Simulation summary

Calculations on an O atom (bonded to 1 Ga and 3 Zn; 2.65 Å from the defect) at an O vacancy holding one H (charge +1; as H on metal; the missing O was bonded to 1 Ga and 3 Zn; nearest metals Ga at 1.9 Å, Zn at 2.0 Å, Zn at 2.5 Å, Zn at 2.6 Å and Zn at 3.5 Å) in amorphous oxide of Ga and Zn in the atomic ratio 1:2 with r²SCAN (remark: such values missed their lab check; a learned potential made the glass) yield an oxygen-17 quadrupolar coupling C_Q of 1.81 MHz and a quadrupolar asymmetry parameter η<sub>Q</sub> of 0.07. With r²SCAN, we obtain for an O atom (bonded to 3 Ga; 2.72 Å from the defect) at an O vacancy holding one H (charge +1; as H on metal; the missing O was bonded to 3 Ga; nearest metals Ga at 1.8 Å, Ga at 1.9 Å, Ga at 2.2 Å, Ga at 3.6 Å and Ga at 3.8 Å) in amorphous oxide of In and Ga in the atomic ratio 1:5 (remark: such values missed their lab check; a learned potential made the glass) an oxygen-17 quadrupolar coupling C_Q of 4.71 MHz and a quadrupolar asymmetry parameter η<sub>Q</sub> of 0.87. With r²SCAN, we obtain for an O atom (bonded to 3 Ga; 2.23 Å from the defect) at interstitial H (charge +1; as a hydroxyl; nearest metals Ga at 2.4 Å, Ga at 2.4 Å, Zn at 2.4 Å, Ga at 2.8 Å and Zn at 3.1 Å) in amorphous In-Ga-Zn oxide (In:Ga:Zn = 1:4:1) (remark: such values missed their lab check; a learned potential made the glass; the sign means little, as η is near 1) an oxygen-17 quadrupolar coupling C_Q of -3.81 MHz and a quadrupolar asymmetry parameter η<sub>Q</sub> of 0.98. Calculations on an O atom (bonded to 3 In at 2.06 to 2.15 Å) in amorphous oxide of In and Zn in the atomic ratio 5:1 (defect-free, quenched sample 7) with LAK on r2SCAN geometries (remark: such values missed their lab check; a learned potential made the glass) yield an oxygen-17 quadrupolar coupling C_Q of 4.94 MHz. With r²SCAN, we obtain for an O atom (bonded to 1 In, 1 Ga and 1 Zn; 2.93 Å from the defect) at interstitial H (charge -1; as H on metal; nearest metals Ga at 1.7 Å, Zn at 2.2 Å, In at 2.2 Å, Zn at 2.8 Å and In at 3.1 Å) in non-crystalline In–Ga–Zn oxide with [In]:[Ga]:[Zn] = 1:1:2 (remark: such values missed their lab check; a learned potential made the glass; usually not the lowest form at this charge) an oxygen-17 quadrupolar coupling C_Q of 5.04 MHz and a quadrupolar asymmetry parameter η<sub>Q</sub> of 0.44. Calculations on an O atom (bonded to 3 Ga; 2.52 Å from the defect) at an O vacancy holding one H (charge -1; as H on metal; the missing O was bonded to 3 Ga; nearest metals Ga at 1.7 Å, Ga at 1.7 Å, Ga at 2.0 Å, Ga at 3.3 Å and Ga at 3.3 Å) in Ga<sub>2</sub>O<sub>3</sub> in the amorphous phase with r²SCAN (remark: such values missed their lab check; a learned potential made the glass; metals trap two of the electrons) yield an oxygen-17 quadrupolar coupling C_Q of 4.69 MHz and a quadrupolar asymmetry parameter η<sub>Q</sub> of 0.33. Calculations on an O atom (bonded to 1 In, 1 Ga and 1 Zn at 1.82 to 2.10 Å) in non-crystalline In–Ga–Zn oxide with [In]:[Ga]:[Zn] = 5:1:6 (defect-free, quenched sample 6) with LAK on r2SCAN geometries (remark: such values missed their lab check; a learned potential made the glass) yield an oxygen-17 quadrupolar coupling C_Q of 5.04 MHz. Calculations on an O atom (bonded to 1 In and 2 Ga at 1.86 to 2.18 Å) in non-crystalline In–Ga–Zn oxide with [In]:[Ga]:[Zn] = 5:1:3 (defect-free, quenched sample 6) with LAK on r2SCAN geometries (remark: such values missed their lab check; a learned potential made the glass; the sign means little, as η is near 1) yield an oxygen-17 quadrupolar coupling C_Q of -4.53 MHz.